r²SCAN predicts that SnZnS2 [P-6m2] (remark: doubtful: it includes the strain energy of another functional's geometry) has an energy of formation of -0.53 eV per atom.